| compound | space group | case | method | remark | result | experimental value |
|---|---|---|---|---|---|---|
| WPbS3Se | P3m1 | pressure: 3 GPa | r2SCAN | - | calculated band-gap energy 0.0 eV | - |
| MnTiSr2O6 | Fm-3m | (001) biaxial strain, ε = -1.2% | LDA | - | magnetic moment per atom 0.3 μ_B/atom | - |
| HgMn3STe3 | P3m1 | - | PBEsol | - | spin polarization around the Fermi energy -39.71 %; highest spin magnetic moment among all atomic sites 4.355 μB | - |
| delta′-NbN | P63/mmc | - | PBEsol | - | Debye temperature from elastic wave velocities 749.8 K | NbN (phase not stated): Debye temperature = 309 K |
| BiNaSe2 | R-3m | - | PBEsol | - | calculated band-gap energy 1.0 eV | - |
| SiO2 | C2 | +3.6% shear deformation between [100] and [010] | BKS (force field) | - | strain-induced change in total energy 1.029 meV per atom; shear component of the stress tensor 0.536 GPa | - |
| rock-salt TiN | Fm-3m | +1% uniaxial strain along [110] | PBE | - | density of states N(E) averaged over approximately E_F ± 0.2 eV 0.432 states/eV per atom; mean carrier speed at the Fermi energy 6.900 10⁵ m/s; strain-induced change in total energy 1.181 meV per atom; tension-positive uniaxial stress 4.290 GPa | - |
| BiNa3O4 | Cmmm | (001) biaxial strain, ε = -0.8% | PBEsol | - | d_max from Na to its first coordination shell 2.634 Å; (001) out-of-plane strain 0.301 % | - |
| orthorhombic TaNaO3 | Pnma | uniaxial strain ε = +1% along [001] | PBE | - | lattice constant a 5.566 Å; unit-cell parameter b 7.860 Å; c-axis length 5.583 Å; density 6.851 g/cm3; ⟨d_NN⟩ 2.092 Å; distance from tantalum to the closest atom in its first coordination shell 1.996 Å | TaNaO3 (perovskite, slightly distorted cubic, Pnma): a = 3.88 Å (298 K, pseudocubic cell, on the paper's own axes); unstrained TaNaO3 (Pnma): density = 7.127 g/cm³ (single crystal) |
| ordered Mg0.5Hg0.5S | R3m | (0001) biaxial strain, ε = -3.6% | HSE06@PBE | - | calculated E_g^dir 1.753 eV | - |
| Ba2Ni2OS2F2 | I4/mmm | - | PBE | doubtful: it includes the strain energy of another functional's geometry | ΔH_f -1.8 eV/atom | - |
| InGaSe2 | - | sheet | PBE | - | calculated E_g^dir 1.519 eV | - |